Task: estimate the transition-state theory on r2SCAN+rVV10 result for the reaction Si2Cl6 → Si(SiCl3)Cl2* + Cl* at a full inhibitor layer of butanethiol (bound by BuSH → C4H9* + S* + ½ H2; 2.7 per nm²) on bare tungsten(110) (in-plane cell area 1.48 nm², pressure of the gas 10 Pa) (remark: not checked against measurements; from a constrained structure, not a true saddle; the product can fall back, so it assumes a further step that takes 1 s; the true top may be higher; with estimated vibrations).
Answer: log10 of the net rate per site in s⁻¹ at 250 °C, ignoring competing reactions -14.4, log10 of the net rate per site in s⁻¹ at 400 °C, ignoring competing reactions -14.4 and log10 of the net rate per site in s⁻¹ at 550 °C, ignoring competing reactions -14.4

Q: What does G0W0 from r2SCAN + r2SCAN+rVV10 relaxation energies give for B on Mo's site in 2H-MoSe2 (space group P63/mmc) (remark: a lower state may be missing; not converged with the cell's size; not checked against measurements)?
A: The (0/1−) charge transition level above the VBM is 0.58 eV.

Q: What does LDA on r2SCAN+rVV10 geometries give for a shorted capacitor of wurtzite Al0.67Sc0.33N (0001) on Ti-ended TiN(111) and under Ru(0001) (8 cation planes thick, ordered alloy with zigzag chains of the rarer cation, rock-salt TiN and hcp Ru strained to fit the film, abrupt single-domain model, polarized away from the top interface) (remark: the same calculation in HSE06 missed its lab check; the bottom electrode is strained by up to 5.6%)?
A: The electron barrier height for polarization directed away from the interface is 1.28 eV, the conduction-band offset from the electrode Fermi level (P toward the interface) is 1.37 eV, the p-type SBH (polarization away from the interface) is 1.52 eV and the depth of the valence-band maximum below the electrode Fermi level (P toward the interface) is 1.42 eV.

Task: estimate the LAK ΔSCF on r2SCAN geometries result for an O atom (neighbours Ga at 1.81 Å (which has 4 O), Zn at 1.86 Å (3 O), Zn at 1.96 Å (4 O); 2.75 Å from the defect) at an O vacancy holding one H (charge +1; as H on metal; the missing O was bonded to 2 Ga and 2 Zn; nearest metals Ga at 1.8 Å, Zn at 2.0 Å, Ga at 2.5 Å, Zn at 2.7 Å and Zn at 2.9 Å) in amorphous Ga-Zn oxide (Ga:Zn = 1:1) (remark: not checked against measurements; a learned potential made the glass; without the cell's charged background, about 0.2 eV higher per unit of positive charge).
Answer: O 1s BE shift vs. mean O BE of the defect-free film 0.21 eV